crystal, space group, method, energy at which direct absorption first reaches 1 per micrometre [eV], calculated absorption onset relative to the band gap [eV], energy at which direct absorption first reaches 10 per micrometre [eV], absorption coefficient at 589 nm from direct transitions [per μm], ideal solar cell efficiency for a 0.5 μm thick absorber with direct absorption only [%]
V2PbSr2O8, R3m, r²SCAN shifted to the HSE06 gap with spin–orbit coupling, 4.59, 0.08, 4.63, 0.00, 0.0